Calculated properties

According to r2SCAN, Fe4 Ti5 W1 [P4/mmm] has a ΔHf of -0.1 eV/atom.